Calculated properties

Crystal & Space group & Functional & Formation energy per atom [eV atom⁻¹] \\
\hline
rhombohedral CuVF6 & R-3 & GAM & -2.38 \\